Calculated properties

crystal & symmetry & system & method & remark & result \\
\hline
V$_4$AgS$_8$ (vanadium silver sulfide) & I$\bar{4}$m2, no. 119 & (001) surface, 4.8 Å film & r2SCAN meta-GGA & - & mean distance to the nearest neighbour 2.280 Å; distance between the film's outermost nuclei 3.073 Å; shortest distance between two atoms 2.246 Å \\
NbAu$_4$ intermetallic & I4/mmm, no. 139 & (101) surface, 5.7 Å film & SOGGA & doubtful: it includes the strain energy of another functional's geometry & surface energy 1.62 J/m² \\
ZrNbW$_2$N$_4$ (zirconium niobium tungsten nitride) & P$\bar{6}$m2, no. 187 & - & DFT (PBEsol) & - & volume 10.5 Å³ per atom \\
AgMnO$_4$ (silver manganese oxide) & P2$_1$/c, no. 14 & - & HSE12s & - & theoretical smallest direct gap 1.503 eV \\